r2SCAN+rVV10 gives the reaction Si-N + HBr → Si-Br + H-N of one molecule with one Si-N bond in a-SiOCN containing 11 at.% H (Si40O40N18C10H14 cell) (at one 1.69 Å bond picked for a low transition state, with the attacked Si bonded to 2 O and 2 N, and the leaving N to 1 H and 2 Si at angles of 117° and 135° to the bond, with the molecule beside it, before it reacts) (remark: the glass is a bond-switching model) an atoms-in-molecules (AIM) charge on the Si undergoing attack of 3.18 e, a q_Bader(leaving N) of -1.98 e, a Bader charge of the molecule-derived Br of -0.18 e and a net Bader charge on the transferring H of 0.19 e.
r2SCAN+rVV10 gives the reaction Si-O + HBr → Si-Br + H-O of one molecule with one Si-O bond in a-SiOₓ (x = 1.75, Si40O70 model) (at one 1.63 Å bond picked for a low transition state, with the attacked Si bonded to 3 O and 1 Si, and the leaving O to 2 Si at an angle of 129° to the bond, at the transition state) (remark: the glass is a bond-switching model; the highest of 2 saddles) an atoms-in-molecules (AIM) charge on the Si undergoing attack of 2.38 e, a q_Bader(leaving O) of -1.53 e, a Bader charge of the molecule-derived Br of -0.67 e and a net Bader charge on the transferring H of 0.68 e.
r2SCAN+rVV10 predicts that the reaction Si-O + H2 → Si-H + H-O of one molecule with one Si-O bond in a-SiOₓ (x = 1.5, Si44O66 model) (at one 1.62 Å bond picked as typical, with the attacked Si bonded to 3 O and 1 Si, and the leaving O to 2 Si at an angle of 148° to the bond, at the transition state) (remark: the glass is a bond-switching model) has an atoms-in-molecules (AIM) charge on the Si undergoing attack of 2.50 e, a q_Bader(leaving O) of -1.52 e, a Bader charge on the attacking H atom of the molecule of -0.54 e and a net Bader charge on the transferring H of 0.47 e.
r2SCAN+rVV10 gives the reaction Si-O + NH3 → Si-NH2 + H-O of one molecule with one Si-O bond in densified vitreous SiO2 (precursor state, intact molecule beside a representative 1.61 Å bond in a 148° Si–O–Si bridge, target Si bound to 4 O, departing O to 2 Si) (remark: the glass is a bond-switching model) an atoms-in-molecules (AIM) charge on the Si undergoing attack of 3.28 e, a q_Bader(leaving O) of -1.64 e, a Bader charge of the molecule-derived N of -1.20 e and a net Bader charge on the transferring H of 0.40 e.